We ran DFT-r2SCAN on AlNbZn (110) [Imma] (top layer half a layer of Nb, then ZnAl) and found that its WF is 4.15 eV.
We ran DFT-r2SCAN on the (010) surface of Sr2Pd2Al [Fdd2] (ending in Sr over Pd) and found that its WF is 2.27 eV.
We ran DFT-r2SCAN on Fe2NdSi2 (001) [I4/mmm] (top layer Nd, then Si) and found that its WF is 2.50 eV.
When the (110) surface of Cu3Se2 [P-421m] (ending in half a plane of Cu over Se) is calculated with DFT-r2SCAN, the WF is 5.48 eV.
When Cu2La3Sn2 (011) [Immm] (top layer Cu, then Cu) is calculated with DFT-r2SCAN, the WF is 3.39 eV.
When Fe2Zn20Zr (100) [Fd-3m] (top layer Zn, then Fe2Zn (out of Fe2Zn2) and Zn) is calculated with DFT-r2SCAN, the WF is 4.32 eV.
We ran DFT-r2SCAN on chromium aluminium carbide MAX phase (10-10) (top layer Al (out of Cr2Al), then 2 Cr (out of Cr2Al), 2 C, Cr2Al, Cr2Al and 2 C) and found that its WF is 4.51 eV.
We ran DFT-r2SCAN on Au4BiLa2Sn (10-11) [P-3m1] (top layer Au, then Au) and found that its WF is 4.16 eV.
We ran DFT-r2SCAN on Co3Sn2Zr2 (10-11) [R3m] (top layer Zr, then Co, Sn, Co, Zr and Co) and found that its WF is 3.30 eV.
When cubic perovskite BRh3Sc (100) (top layer ScRh, then Rh2B) is calculated with DFT-r2SCAN, the WF is 4.28 eV.
We ran DFT-r2SCAN on the (0001) surface of YZn5 [P6/mmm] (ending in 3 Zn over YZn2) and found that its WF is 4.79 eV.
We ran DFT-r2SCAN on Al7CuLa2 (001) [P4mm] (top layer half a layer of La, then Al, 2 Al and Al) and found that its WF is 2.93 eV.
We ran DFT-r2SCAN on the (10-11) surface of LaMgCu2 [P63/mmc] (ending in Mg over La) and found that its WF is 2.92 eV.
We ran DFT-r2SCAN on the (111) surface of Co3SnB [Pm-3m] (ending in Co3Sn over B) and found that its WF is 4.37 eV.
When Co3Ge4 (100) [C2/m] (top layer half a layer of Ge, then Co) is calculated with DFT-r2SCAN, the WF is 4.45 eV.
We ran r2SCAN+rVV10 on the (100) surface of GeAsTe3 [P21/m] (ending in Te over As) and found that its WF is 5.10 eV.